DFT results

t-phase ZrO<sub>2</sub> (P42/nmc) doped with 12.5% Y (cation-site basis) and 6.25% F (anion-site basis), unstressed, disorder represented by a single Zr<sub>28</sub>Y<sub>4</sub>O<sub>60</sub>F<sub>4</sub> quasirandom cell
functional: r2SCAN+rVV10
remark: this method missed its lab check; the tetragonal cell is distorted, and is tetragonal only on average
mean static dielectric constant at fixed strain: 45.0
smallest principal static relative permittivity, strain-clamped: 20.3
middle principal static relative permittivity at fixed strain: 47.9
highest principal static relative permittivity at constant strain: 66.9

monoclinic (P21/c) HfO<sub>2</sub> with La on 6.25% and Sc on 6.25% of cation sites and compensating vacancies on 3.12% of O sites, unstressed, disorder represented by a single Hf<sub>28</sub>La<sub>2</sub>Sc<sub>2</sub>O<sub>62</sub> quasirandom cell
functional: LDA
mean static dielectric constant at fixed strain: 18.1
smallest principal static relative permittivity, strain-clamped: 15.7
middle principal static relative permittivity at fixed strain: 18.4
highest principal static relative permittivity at constant strain: 20.2

polar orthorhombic (Pca21) ZrO<sub>2</sub> with Ti on 12.5% of the cation sites, (111) film, -2% biaxial strain, one Zr<sub>28</sub>Ti<sub>4</sub>O<sub>64</sub> SQS
functional: LDA
remark: not checked against measurements
mean static dielectric constant at fixed strain: 26.2
static dielectric constant normal to the film at fixed strain: 27.8
mean optical dielectric constant: 5.79
static dielectric constant along the long a axis at fixed strain: 22.7
κ along b (static, fixed strain): 28.1
static dielectric tensor component ε<sub>33</sub> at fixed strain, with 3 along the polar axis c: 27.7

P42/nmc Hf<sub>0.5</sub>Zr<sub>0.5</sub>O<sub>2</sub> containing 4.69% uncompensated V_O per O site, unstressed, disorder represented by a single Hf<sub>16</sub>Zr<sub>16</sub>O<sub>61</sub> quasirandom cell
functional: PBEsol
remark: the same calculation in r2SCAN+rVV10 missed its lab check
mean static dielectric constant at fixed strain: 62.3
smallest principal static relative permittivity, strain-clamped: 19.6
middle principal static relative permittivity at fixed strain: 77.9
highest principal static relative permittivity at constant strain: 89.4

P21/c monoclinic phase of ZrO<sub>2</sub> with Mg dopants on 3.12% of cation sites and Nb co-dopants on 6.25%, unstressed, disorder represented by a single Zr<sub>29</sub>Nb<sub>2</sub>MgO<sub>64</sub> quasirandom cell
functional: PBEsol
mean static dielectric constant at fixed strain: 21.5
smallest principal static relative permittivity, strain-clamped: 17.4
middle principal static relative permittivity at fixed strain: 22.6
highest principal static relative permittivity at constant strain: 24.6

polar orthorhombic (Pca21) Hf<sub>0.5</sub>Zr<sub>0.5</sub>O<sub>2</sub> with Ce on 6.25% of the cation sites, (001) film, +3% biaxial strain, one Hf<sub>15</sub>Zr<sub>15</sub>Ce<sub>2</sub>O<sub>64</sub> SQS
functional: r2SCAN+rVV10
remark: not checked against measurements
mean static dielectric constant at fixed strain: 28.4
static dielectric constant normal to the film at fixed strain: 29.3
mean optical dielectric constant: 5.02
static dielectric constant along the long a axis at fixed strain: 22.3
κ along b (static, fixed strain): 33.7
static dielectric tensor component ε<sub>33</sub> at fixed strain, with 3 along the polar axis c: 29.3

SrSnO<sub>3</sub> perovskite, film with -1% equibiaxial strain in the (001) plane, P21/m symmetry, axes a<sub>pc</sub> ≤ b<sub>pc</sub>, monodomain, cell fully clamped, 0 K
functional: PBEsol
remark: not checked against measurements
mean static relative permittivity: 16.5
out-of-plane ε(0): 17.3
ε<sub>a</sub>(0): 15.4
b-axis static dielectric constant: 16.8
static dielectric constant along c: 17.3

tetragonal (P42/nmc) ZrO2 with Ba on 6.25% of the cation sites and compensating vacancies on 3.12% of the O sites, clamped to the polar phase's (111) plane at +2% biaxial strain, in its own lowest orientation, one quasi-random Zr30Ba2O62 cell
functional: r2SCAN
remark: the same calculation in r2SCAN+rVV10 missed its lab check; the tetragonal cell is distorted, and is tetragonal only on average
mean static dielectric constant at fixed strain: 50.2
out-of-plane static dielectric constant (constant strain, fourfold axis ~55° from the surface normal): 32.1
smallest principal static relative permittivity, strain-clamped: 25.0
middle principal static relative permittivity at fixed strain: 42.9
highest principal static relative permittivity at constant strain: 82.7

monoclinic (P21/c) ZrO<sub>2</sub> with Gd on 12.5% and Si on 6.25% of cation sites and compensating vacancies on 3.12% of O sites, unstressed, disorder represented by a single Zr<sub>26</sub>Gd<sub>4</sub>Si<sub>2</sub>O<sub>62</sub> quasirandom cell
functional: PBEsol
mean static dielectric constant at fixed strain: 20.4
smallest principal static relative permittivity, strain-clamped: 17.9
middle principal static relative permittivity at fixed strain: 20.4
highest principal static relative permittivity at constant strain: 22.8

P21/c monoclinic phase of Hf<sub>0.5</sub>Zr<sub>0.5</sub>O<sub>2</sub> with Al dopants on 6.25% of cation sites and Ta co-dopants on 6.25%, Hf<sub>14</sub>Zr<sub>14</sub>Al<sub>2</sub>Ta<sub>2</sub>O<sub>64</sub> SQS supercell, one configuration, matched to the polar phase's (001) plane at +2% biaxial strain, own lowest-energy orientation
functional: r2SCAN+rVV10
remark: not checked against measurements
mean static dielectric constant at fixed strain: 19.0
static relative permittivity perpendicular to the film, strain fixed, long and twofold axes in-plane: 21.4
mean optical dielectric constant: 4.69
smallest principal static relative permittivity, strain-clamped: 16.0
middle principal static relative permittivity at fixed strain: 19.5
highest principal static relative permittivity at constant strain: 21.5

Pca2₁ ZrO<sub>2</sub> with 3.12% Ba on cation sites, compensated by vacancies on 1.56% of O sites, (001) film, -2% biaxial strain, one Zr<sub>31</sub>BaO<sub>63</sub> SQS
functional: PBEsol
remark: not checked against measurements
mean static dielectric constant at fixed strain: 24.9
static dielectric constant normal to the film at fixed strain: 27.8
mean optical dielectric constant: 5.50
static dielectric constant along the long a axis at fixed strain: 21.5
κ along b (static, fixed strain): 25.5
static dielectric tensor component ε<sub>33</sub> at fixed strain, with 3 along the polar axis c: 27.8

tetragonal P42/nmc Hf<sub>0.5</sub>Zr<sub>0.5</sub>O<sub>2</sub> with Ge substituting 25% of the cations, unstressed, disorder represented by a single Hf<sub>12</sub>Zr<sub>12</sub>Ge<sub>8</sub>O<sub>64</sub> quasirandom cell
functional: r2SCAN+rVV10
remark: this method missed its lab check; the tetragonal cell is distorted, and is tetragonal only on average; the cell is held, and may deform if free
mean static dielectric constant at fixed strain: 27.1
smallest principal static relative permittivity, strain-clamped: 17.0
middle principal static relative permittivity at fixed strain: 28.7
highest principal static relative permittivity at constant strain: 35.7